First-principles data

Crystal & Space group & Case & Theory & Remark & Surface energy [J m-2] \\
\hline
Ir3InAl2 & P4/mmm & (110) surface, 6.3 Å film & WC & doubtful: it includes the strain energy of another functional's geometry & 2.06 \\
Rh3Pt & I4/mmm & (100) surface, 7.6 Å film & r²SCAN & - & 2.53 \\
Hf4AlP & I422 & (100) surface, 16.3 Å film & HSE & doubtful: it includes the strain energy of another functional's geometry & 2.51 \\
CaYCu2Ga4 & Amm2 & (010) surface, 10.6 Å film & SevenNet-0 (machine-learned potential) & - & 0.96 \\
IrPTe & Pbca & (001) surface, 12.2 Å film & LDA & doubtful: it includes the strain energy of another functional's geometry & 1.03 \\
(100) tetragonal BaAg$_4$Sb$_2$ surface & P4$_2$/mnm & 8.5 Å film & HISS & doubtful: it includes the strain energy of another functional's geometry & 0.56 \\
(100) orthorhombic Sr$_2$GdO$_4$ surface & Pbam & 9.2 Å film & HSE & doubtful: it includes the strain energy of another functional's geometry & 1.25 \\
(100) tetragonal Pd$_6$ZnSi surface & I4/mmm & 4.0 Å film & PET-OMat-S (machine-learned potential) & - & 1.19 \\
(100) tetragonal IrPt$_8$ surface & I4/mmm & 8.3 Å film & r2SCAN+SOC & - & 2.08 \\
(100) tetragonal Ti$_5$In$_2$Sn surface & I4/mmm & 8.3 Å film & HISS & doubtful: it includes the strain energy of another functional's geometry & 1.71 \\
(010) orthorhombic MgCdSSe surface & Pmc2$_1$ & 14.4 Å film & PBEsol+D3 & doubtful: it includes the strain energy of another functional's geometry & 0.58 \\
(110) monoclinic Ba$_2$Sn$_3$O$_8$ surface & C2/m & 5.7 Å film & GGA-PBEsol & - & 0.82 \\
(11$\bar{2}$0) trigonal MgYNi$_2$Si$_2$ surface & P$\bar{3}$m1 & 8.1 Å film & BLYP & doubtful: it includes the strain energy of another functional's geometry & 1.17 \\
(010) orthorhombic Sr$_2$IrGe surface & Amm2 & 11.8 Å film & MACE-MPA-0 (machine-learned potential) & - & 0.66 \\
(100) orthorhombic Y$_2$ZrCo$_2$ surface & Immm & 5.6 Å film & GGA-PBEsol & - & 1.67 \\
(110) tetragonal ZrPdIn$_2$ surface & P4/mmm & 9.1 Å film & r²SCAN & - & 1.18 \\
(11$\bar{2}$0) rhombohedral SrCrF$_6$ surface & R$\bar{3}$m & 3.6 Å film & vdW-DF2 & doubtful: it includes the strain energy of another functional's geometry & 0.37 \\
(110) super-Cmcm indium(III) antimonide surface & - & 4.3 Å film & MACE-MPA-0 (machine-learned potential) & doubtful: the cells may differ in a second way, such as a distortion that only some of them made, so their differences needn't come from the stated change & 0.35 \\
TiNbV & P4/nmm & (110) surface, 6.7 Å film & r²SCAN & - & 2.19 \\
(100) tetragonal CaZn$_2$GaAl surface & I$\bar{4}$m2 & 4.1 Å film & r²SCAN & - & 1.06 \\
(010) monoclinic TaV$_5$C$_6$ surface & C2/m & 13.3 Å film & HSEsol & doubtful: it includes the strain energy of another functional's geometry & 3.38 \\
(110) tetragonal Cd$_2$OTe surface & I$\bar{4}$2d & 6.1 Å film & TM & doubtful: it includes the strain energy of another functional's geometry & 0.52 \\
(110) orthorhombic Sr$_2$CdPAs surface & Cmc2$_1$ & 12.6 Å film & r2SCAN+D4 & - & 1.03 \\
MgNbRuAl & F-43m & (110) surface, 8.8 Å film & GGA-PBEsol & - & 2.01 \\